{"compound": "Ga at the As site near the cation-terminated In0.5Ga0.5As(001) interface with Al2O3 on top", "system": "in the In0.5Ga0.5As slab, 7.9 Å away from its lower cation-terminated (001) boundary with Al2O3 (interface no. 2), bonded neighbours 2 Ga and 2 In", "method": "HSE", "remark": "one site in one model; this method missed its lab check", "isotropic Ga-69 hyperfine coupling of the atom with the most spin (charge state -1) [MHz]": -5.6}
{"compound": "first transition state in the aqueous cleavage of the Si-O bond of Si(OH)2-O in the ring Si(OH)2O(SiH2O)4 (a cluster model of SiO2) by H2PO4⁻", "system": "3 further explicit waters, etchant at 1 mol/L, associative path; at this point: Si-O forms", "method": "ωB97M-V/SMD//B3LYP-D4", "Si-O Wiberg bond order (bond to the leaving group)": 0.68, "intrinsic atomic orbital charge on the central Si [e]": 1.89, "intrinsic atomic orbital charge on the leaving O [e]": -1.01, "Si-O Wiberg bond order (forming bond)": 0.21}
{"compound": "hexagonal La2O3", "space_group": "P-3m1", "system": "Co on La's site, charge -1, spin 3/2, about C3v symmetry, nucleus: O with 1 Co at 2.08 Å and 4 La at 2.33 to 3.24 Å, 2.08 Å from the atom with the most spin", "method": "HSE", "principal ¹⁷O hyperfine value (smallest in size) [MHz]": -8.49, "principal ¹⁷O hyperfine value (middle in size) [MHz]": -8.49, "principal ¹⁷O hyperfine value (largest in size) [MHz]": -17.0, "core-polarization part of the isotropic ¹⁷O hyperfine coupling [MHz]": 2.30}
{"compound": "yttrium aluminum garnet (Y3Al5O12)", "system": "Y-site Cr (Cr_Y)", "method": "HSE", "remark": "this method missed its lab check on levels", "zero phonon line (hole capture at charge -1) [eV]": 3.84, "relaxation energy (hole capture at charge -1) [eV]": 1.64, "mean phonon energy (hole capture at charge -1) [meV]": 50, "lower bound on the Huang Rhys factor (hole capture at charge -1)": 32.5, "classical barrier to nonradiative capture (hole capture at charge -1) [eV]": 0.74, "emission peak if radiative (hole capture at charge -1) [eV]": 2.20}
{"compound": "antipolar orthorhombic (Pbca) ZrO2 with N on 3.12% of the anion sites and compensating vacancies on 1.56% of the O sites", "system": "clamped to the polar phase's (001) plane at +2% biaxial strain, in its own lowest orientation, Zr32O61N2 cell", "method": "r²SCAN", "remark": "not checked against measurements", "energy relative to the polar Pca21 film [meV per formula unit]": -15.7}
{"compound": "aluminum nitride AlN", "system": "Ca–vacancy defect pair (Ca_Al–V_N), most favourable atomic arrangement for each defect charge", "method": "HSE", "remark": "not checked against measurements", "change in formation energy at a hydrostatic volume change of -1.5% (charge +1, Fermi level at the valence band top) [meV]": 220, "change in formation energy at a hydrostatic volume change of +1.5% (charge +1, Fermi level at the valence band top) [meV]": -226, "change in formation energy at -2% biaxial strain in the (001) plane (charge +1, Fermi level at the valence band top) [meV]": 373, "change in formation energy at +2% biaxial strain in the (001) plane (charge +1, Fermi level at the valence band top) [meV]": -444, "change in formation energy at -1% strain under uniaxial stress along [100] in the most favourable orientation (charge +1, Fermi level at the valence band top) [meV]": 40, "change in formation energy at +1% strain under uniaxial stress along [100] in the most favourable orientation (charge +1, Fermi level at the valence band top) [meV]": -85}
{"compound": "diffusion of the pair of substitutional C and a vacancy on Si sites along the (110) twin boundary in MnP-type NiSi", "method": "r²SCAN", "remark": "not checked against measurements", "migration barrier (along [001]) [eV]": 1.47, "migration barrier (along [1-10]) [eV]": 1.47, "migration barrier in the easiest direction minus the bulk's [eV]": 0.63, "migration barrier in the easiest direction minus the bulk's, plus the segregation energy [eV]": -1.06}
{"compound": "interstitial H near the interface of HfO2/SiO2 on Si0.75Ge0.25(001) strained to Si", "system": "3.7 Å into the Si0.75Ge0.25 from interface 1, the upper (001) face of Si0.75Ge0.25 against SiO2, bonded to 2 Si at charge +1, bonded to 1 Si at charge -1", "method": "HSE", "remark": "one site in one model", "net spin moment (charge state -1) [μB]": 0.00, "length of the H atom's shortest bond, to Si (charge state -1) [Å]": 1.623, "intrinsic atomic orbital (IAO) charge of the H atom (charge state -1) [e]": -0.23}
{"compound": "α-cristobalite SiO2(101) slab bearing 4.9 single silanols (≡Si-OH) per square nanometer of surface", "system": "band of the symmetric C-H stretch of CH2 bonded to C and O (3 modes per cell) at the reacting site after the step O-H* + Hf(OEt)4 → O-Hf(OEt)3* + EtOH, cell area 1.6 nm²", "method": "rev-vdW-DF2", "remark": "the product may have lower forms", "mean length of the stretching bonds [Å]": 1.107}
{"compound": "monoclinic HfO2(-111), initially bare, with 0.8 HF per nm² added", "system": "recoil ejection of F from the surface, T = 0 K, cell area A = 1.31 nm², E_recoil = 8.47 eV, outward and ⊥ surface, F bound to 2 substrate Hf atoms, height −0.81 Å relative to the topmost atom, single trajectory", "method": "r2SCAN molecular dynamics", "remark": "the fragment may still share charge with the slab where its flight was stopped", "kinetic energy of the F along the normal (at 54.76 fs) [eV]": 2.19}
{"compound": "reaction Rh(hfac)(CO)2* → Rh(CF3C(O)CC(CF3)O)(CO)2* + H* on Rh(211) precovered with 1.1 hfac per nm²", "system": "1.78 nm² cell, hfac: hexafluoroacetylacetonate", "method": "RPBE//rev-vdW-DF2", "remark": "a lower path, on which other bonds change too, may exist; it binds differently on the clean surface", "energy of the transition state less that on the clean surface, both relative to the gas [eV]": 2.28}
{"compound": "clean Ru(0001)", "system": "band of the C-H stretch of CH3 bonded to N (the 6th highest in wavenumber of 7 such; 4 modes per cell) at the reacting site after the step Ta(NMe2)5 → Ta(NMe2)4* + NMe2*, cell area 1.0 nm²", "method": "rev-vdW-DF2", "remark": "not checked against measurements; the product may have lower forms", "infrared intensity (per cell, field normal to the surface) [km/mol]": 0.2}